Computed values

At the GW (G0W0 from r²SCAN) level, ReBaH$_9$ in P6$_3$/mmc shows a theoretical least direct gap of 6.15 eV, a quasiparticle weight at valence top of 0.80, a quasiparticle weight at conduction bottom of 0.82, a theoretical band gap with spin-orbit coupling of 5.89 eV and a theoretical least direct gap with spin-orbit coupling of 5.89 eV. At the r²SCAN+U level, HfCoMg$_{30}$O$_{32}$ in P4/mmm shows a mean Bader basin volume (Mg) of 4.5 Å³, a mean Bader basin volume (Co) of 11.0 Å³, a mean Bader basin volume (Hf) of 11.4 Å³ and a mean Bader basin volume (O) of 14.0 Å³. At the r2SCAN meta-GGA level, VTi$_2$Zr in P4/mmm shows a field gradient Vzz (Zr) of -5.74 ×10²¹ V/m², a field gradient's asymmetry (Zr) of 0.00, a quadrupole coupling size (Zr) of 24.4 MHz, a highest NQR line (Zr) of 7.33 MHz, a field gradient Vzz (Ti) of 1.25 ×10²¹ V/m² and a field gradient's asymmetry (Ti) of 0.00. At the r2SCAN meta-GGA level, KGeVS$_3$ in P2$_1$/m shows a hole mass (along b) of 0.42 m_e, a hole mass (along [101]) of 0.56 m_e and a hole mass (at 18° from [10−1]) of 17 m_e. According to r2SCAN meta-GGA, Sc$_8$C$_3$NSe$_3$ in R$\bar{3}$m has a magnetic moment of 0.00 μB/atom. According to r²SCAN+U, UBe$_2$Ba$_2$O$_6$ in R$\bar{3}$m has a quadrupole coupling size (Be) of 1.56 MHz, a highest NQR line (Be) of 0.780 MHz, a field gradient Vzz (O) of 1.37 ×10²¹ V/m², a field gradient's asymmetry (O) of 0.74, a quadrupole coupling size (O) of 0.846 MHz and a highest NQR line (O) of 0.234 MHz. According to r2SCAN meta-GGA, BaN$_2$H$_4$ in I4$_1$/amd has a formation energy of -0.60 eV/atom. When BaN2H4 (Cc) is measured, the formation enthalpy is -78.9 kcal/mol, or -0.489 eV/atom (298 K). According to r²SCAN+rVV10, Ga$_2$CaCl$_8$ in C2/m has an energy above hull of 20 meV/atom, a cohesive energy of 3.48 eV/atom and a density of 2.52 g/cm³. At the r2SCAN meta-GGA level, MnNbTi in Imma shows a formation energy of 0.06 eV/atom. According to r²SCAN+U, PuBiCaO$_6$ in P$\bar{3}$1c has an energy above hull of 147 meV/atom and a density of 7.14 g/cm³. At the r2SCAN meta-GGA level, ZnAu$_2$Mg in Fm$\bar{3}$m shows a colour CIELAB (L*) of 91, a colour CIELAB (a*) of -4, a colour CIELAB (b*) of -4 and a colour CIELAB (C*) of 6. According to r²SCAN+U shifted to the HSE06 gap, NiMg$_2$SbO$_6$ in P2$_1$/m has a refractive index at long wavelengths of 2.29, an electronic permittivity of 5.23, a refractive index at 589 nm of 2.78, a birefringence at long wavelengths of 0.477, a birefringence at 589 nm of 1.345 and an onset of direct absorption at 1 per μm of 1.72 eV. At the r2SCAN meta-GGA level, YSrBaSbO$_6$ in F$\bar{4}$3m shows an energy above hull of 27 meV/atom, a cohesive energy of 5.68 eV/atom, a density of 6.02 g/cm³ and a formation energy with spin-orbit coupling of -2.917 eV/atom. At the r²SCAN+U level, TiCe$_3$O$_7$ in Cmcm shows a magnetisation of 0.15 T and a spin polarisation at Fermi level of 100 %. According to r2SCAN meta-GGA, Fe2Rh5Ge in Pbam has a site moments (Fe) of 3.44 μB and a site moments (Ge) of -0.04 μB. According to r2SCAN meta-GGA, Al$_2$PtLi in Fm$\bar{3}$m has a plasma frequency of 7.19 eV, a rms Fermi velocity of 10.9 ×10⁵ m/s and a resistivity times mean free path of 10.7 ×10⁻¹⁶ Ω m². According to r2SCAN meta-GGA, CaAu3Ga2 in P63/mmc has a resistivity times mean free path along worst axis of 16.5 ×10⁻¹⁶ Ω m². At the r2SCAN meta-GGA level, Ga4NdNi in Cmcm shows a nearest neighbours (Ni–Ga) of 2.31 Å, a nearest neighbours (Ga–Ga) of 2.57 Å and a nearest neighbours (Nd–Ga) of 2.96 Å. According to r2SCAN meta-GGA, IrBiO$_4$ in C2/c has an elastic constant (C46) of -17.6 GPa. At the r2SCAN meta-GGA level, PdW$_4$V$_5$ in P4/mmm shows a reflectance (450 nm) of 54 %, a reflectance (550 nm) of 56 %, a reflectance (633 nm) of 63 % and a reflectance (650 nm) of 64 %. According to r2SCAN meta-GGA, PtSrGeO$_5$ in C2/c has a hole mass (along c) of 0.68 m_e, a hole mass (along b) of 8.4 m_e and a hole mass (normal to the bc plane) of 14 m_e. According to r2SCAN meta-GGA, Sc4HfAl5 in P4/mmm has a bulk modulus of 88 GPa. At the r²SCAN+SOC level, K2CdSn in Cmcm shows a valence spin splitting of 0.00 meV, a valence spin splitting coefficient α of 0.00 eV Å, a conduction spin splitting of 0.00 meV and a conduction spin splitting coefficient α of 0.00 eV Å. At the r²SCAN+rVV10 level, Np$_2$LiCl$_{11}$ in Ibam shows a nearest neighbours (Np–Cl) of 2.46 Å and a nearest neighbours (Li–Cl) of 2.50 Å.